Simulation summary

When Sc3BO6 [Cmc21] is calculated with r2SCAN meta-GGA, the elastic stiffness constant C44 is 72.8 GPa, the elastic stiffness constant C55 is 79.9 GPa and the elastic stiffness constant C66 is 50.5 GPa.

When AlAsO4 [P3121] is calculated with r2SCAN meta-GGA, the elastic stiffness constant C11 is 57.2 GPa, the elastic stiffness constant C12 is 17.2 GPa, the elastic stiffness constant C13 is 18.4 GPa, the elastic stiffness constant C33 is 91.2 GPa, the elastic stiffness constant C44 is 35.7 GPa and the elastic stiffness constant C14 is 5.5 GPa.

When Ba4Bi2O [I4mm] is calculated with r2SCAN+rVV10 and r2SCAN, the elastic stiffness constant C11 is 66.7 GPa, the elastic stiffness constant C12 is 22.3 GPa, the elastic stiffness constant C13 is 20.2 GPa, the elastic stiffness constant C33 is 51.8 GPa, the elastic stiffness constant C44 is 17.3 GPa and the elastic stiffness constant C66 is 26.9 GPa.

We ran r2SCAN+U and HSE06 on ZnCrTi(PO4)3 [R3c] and found that its elastic stiffness constant C11 is 261 GPa, its elastic stiffness constant C12 is 120 GPa, its elastic stiffness constant C13 is 96.3 GPa, its elastic stiffness constant C33 is 220 GPa, its elastic stiffness constant C44 is 53.2 GPa and its elastic stiffness constant C14 is -4.3 GPa.

We ran r2SCAN meta-GGA on MgAl6O10 [Cm] and found that its elastic stiffness constant C44 is 94.6 GPa, its elastic stiffness constant C55 is 91.6 GPa, its elastic stiffness constant C66 is 135 GPa, its elastic stiffness constant C15 is 36.9 GPa, its elastic stiffness constant C25 is -39.7 GPa and its elastic stiffness constant C35 is -4.7 GPa.

When Ga2TeSe2 [Cc] is calculated with r2SCAN+rVV10 and r2SCAN, the elastic stiffness constant C44 is 19.6 GPa, the elastic stiffness constant C55 is 19.1 GPa, the elastic stiffness constant C66 is 16.9 GPa, the elastic stiffness constant C15 is -1.5 GPa, the elastic stiffness constant C25 is -0.7 GPa and the elastic stiffness constant C35 is -1.4 GPa.

We ran r2SCAN+U and HSE06 on YTiSi2O7 [C2] and found that its elastic stiffness constant C44 is 66.6 GPa, its elastic stiffness constant C55 is 93.8 GPa, its elastic stiffness constant C66 is 66.6 GPa, its elastic stiffness constant C15 is -14.7 GPa, its elastic stiffness constant C25 is 40.6 GPa and its elastic stiffness constant C35 is 8.8 GPa.

When cristobalite-type boron orthophosphate [I-4] is calculated with r2SCAN meta-GGA, the elastic stiffness constant C11 is 159 GPa, the elastic stiffness constant C12 is -38.8 GPa, the elastic stiffness constant C13 is 50.9 GPa, the elastic stiffness constant C33 is 178 GPa, the elastic stiffness constant C44 is 70.7 GPa and the elastic stiffness constant C66 is 60.9 GPa.

When CdTe [P6422] is calculated with r2SCAN+rVV10 and r2SCAN, the elastic stiffness constant C11 is 68.3 GPa, the elastic stiffness constant C12 is 31.8 GPa, the elastic stiffness constant C13 is 39.6 GPa, the elastic stiffness constant C33 is 78.6 GPa and the elastic stiffness constant C44 is 19.8 GPa.

When TlBiP2S6 [P21] is calculated with r2SCAN meta-GGA, the elastic stiffness constant C44 is 14.9 GPa, the elastic stiffness constant C55 is 10.5 GPa, the elastic stiffness constant C66 is 9.8 GPa, the elastic stiffness constant C15 is 0.8 GPa, the elastic stiffness constant C25 is 0.8 GPa and the elastic stiffness constant C35 is 3.8 GPa.

We ran r2SCAN+U and HSE06 on La3YFe4O12 [Pm] and found that its elastic stiffness constant C11 is 305 GPa, its elastic stiffness constant C12 is 134 GPa, its elastic stiffness constant C13 is 131 GPa, its elastic stiffness constant C22 is 282 GPa, its elastic stiffness constant C23 is 124 GPa and its elastic stiffness constant C33 is 259 GPa.

We ran r2SCAN meta-GGA on copper germanium sulphide (Cu2GeS3) [Cmc21] and found that its elastic stiffness constant C44 is 27.8 GPa, its elastic stiffness constant C55 is 32.0 GPa and its elastic stiffness constant C66 is 35.6 GPa.

When Gd7LuO12 [I212121] is calculated with r2SCAN and HSE06, the elastic stiffness constant C11 is 210 GPa, the elastic stiffness constant C12 is 111 GPa, the elastic stiffness constant C13 is 111 GPa, the elastic stiffness constant C22 is 212 GPa, the elastic stiffness constant C23 is 111 GPa and the elastic stiffness constant C33 is 212 GPa.

We ran r2SCAN meta-GGA on B2AsP [I-42d] and found that its elastic stiffness constant C11 is 325 GPa, its elastic stiffness constant C12 is 70.2 GPa, its elastic stiffness constant C13 is 71.6 GPa, its elastic stiffness constant C33 is 324 GPa, its elastic stiffness constant C44 is 177 GPa and its elastic stiffness constant C66 is 176 GPa.

When ABW-type RbAlSiO4 is calculated with r2SCAN meta-GGA, the elastic stiffness constant C44 is 46.0 GPa, the elastic stiffness constant C55 is 21.7 GPa and the elastic stiffness constant C66 is 38.7 GPa.

We ran r2SCAN+U and HSE06 on FeIn2AlO6 [R3] and found that its elastic stiffness constant C15 is 5.4 GPa.

When CoW2Cl10 [Cc] is calculated with r2SCAN+U+rVV10 and HSE06, the elastic stiffness constant C44 is 5.5 GPa, the elastic stiffness constant C55 is 5.8 GPa, the elastic stiffness constant C66 is 11.2 GPa, the elastic stiffness constant C15 is -0.7 GPa, the elastic stiffness constant C25 is 1.1 GPa and the elastic stiffness constant C35 is 0.8 GPa.

When Mg3ZnO4 [Cm] is calculated with r2SCAN meta-GGA, the elastic stiffness constant C46 is 3.4 GPa.

We ran r2SCAN meta-GGA on Na2PtSe2 [Cmc21] and found that its elastic stiffness constant C11 is 125 GPa, its elastic stiffness constant C12 is 23.7 GPa, its elastic stiffness constant C13 is 20.4 GPa, its elastic stiffness constant C22 is 49.6 GPa, its elastic stiffness constant C23 is 24.5 GPa and its elastic stiffness constant C33 is 47.1 GPa.

When Ca4Mg3H14 [P-62m] is calculated with r2SCAN meta-GGA, the elastic stiffness constant C11 is 93.3 GPa, the elastic stiffness constant C12 is 24.3 GPa, the elastic stiffness constant C13 is 32.2 GPa, the elastic stiffness constant C33 is 86.8 GPa and the elastic stiffness constant C44 is 40.6 GPa.

When strontium monoaluminate (SrAl2O4) [C2] is calculated with r2SCAN meta-GGA, the elastic stiffness constant C11 is 147 GPa, the elastic stiffness constant C12 is 74.6 GPa, the elastic stiffness constant C13 is 52.2 GPa, the elastic stiffness constant C22 is 136 GPa, the elastic stiffness constant C23 is 44.8 GPa and the elastic stiffness constant C33 is 150 GPa.

We ran r2SCAN+rVV10 and r2SCAN on CuHg2AlTe4 [Pmn21] and found that its elastic stiffness constant C11 is 73.4 GPa, its elastic stiffness constant C12 is 39.6 GPa, its elastic stiffness constant C13 is 30.3 GPa, its elastic stiffness constant C22 is 75.3 GPa, its elastic stiffness constant C23 is 32.1 GPa and its elastic stiffness constant C33 is 94.6 GPa.

When AgGaGeS4 [I-4] is calculated with r2SCAN meta-GGA, the elastic stiffness constant C16 is -1.2 GPa.

When Y3NbO7 [C2221] is calculated with r2SCAN meta-GGA, the elastic stiffness constant C11 is 183 GPa, the elastic stiffness constant C12 is 76.4 GPa, the elastic stiffness constant C13 is 107 GPa, the elastic stiffness constant C22 is 292 GPa, the elastic stiffness constant C23 is 110 GPa and the elastic stiffness constant C33 is 308 GPa.

We ran r2SCAN meta-GGA on BaGa2O3S [Imm2] and found that its elastic stiffness constant C11 is 136 GPa, its elastic stiffness constant C12 is 37.1 GPa, its elastic stiffness constant C13 is 46.6 GPa, its elastic stiffness constant C22 is 103 GPa, its elastic stiffness constant C23 is 48.7 GPa and its elastic stiffness constant C33 is 137 GPa.

When Cd4TeSe3 [Pmm2] is calculated with r2SCAN+rVV10 and r2SCAN, the elastic stiffness constant C11 is 75.1 GPa, the elastic stiffness constant C12 is 32.4 GPa, the elastic stiffness constant C13 is 45.4 GPa, the elastic stiffness constant C22 is 74.9 GPa, the elastic stiffness constant C23 is 45.4 GPa and the elastic stiffness constant C33 is 60.6 GPa.

We ran r2SCAN meta-GGA on Cu2InBSe4 [I-4] and found that its elastic stiffness constant C11 is 103 GPa, its elastic stiffness constant C12 is 56.7 GPa, its elastic stiffness constant C13 is 62.7 GPa, its elastic stiffness constant C33 is 107 GPa, its elastic stiffness constant C44 is 42.4 GPa and its elastic stiffness constant C66 is 40.6 GPa.

We ran r2SCAN meta-GGA on Sb5O6(PO4) [P212121] and found that its elastic stiffness constant C44 is 13.8 GPa, its elastic stiffness constant C55 is 19.1 GPa and its elastic stiffness constant C66 is 28.6 GPa.

When HgBeTe2 [Cm] is calculated with r2SCAN+rVV10 and r2SCAN, the elastic stiffness constant C11 is 92.5 GPa, the elastic stiffness constant C12 is 25.5 GPa, the elastic stiffness constant C13 is 34.3 GPa, the elastic stiffness constant C22 is 81.0 GPa, the elastic stiffness constant C23 is 39.4 GPa and the elastic stiffness constant C33 is 88.0 GPa.

When titanyl fluoride (TiOF2) [C2221] is calculated with r2SCAN+rVV10 and r2SCAN, the elastic stiffness constant C44 is 32.9 GPa, the elastic stiffness constant C55 is 87.0 GPa and the elastic stiffness constant C66 is 21.9 GPa.

When V6O5F19 [Cm] is calculated with r2SCAN+U+rVV10 and HSE06, the elastic stiffness constant C44 is 28.4 GPa, the elastic stiffness constant C55 is 35.0 GPa, the elastic stiffness constant C66 is 27.4 GPa, the elastic stiffness constant C15 is 15.5 GPa, the elastic stiffness constant C25 is -0.2 GPa and the elastic stiffness constant C35 is 18.0 GPa.

When BaAu2GeSe2S2 [C2] is calculated with r2SCAN+rVV10 and r2SCAN, the elastic stiffness constant C46 is -1.8 GPa.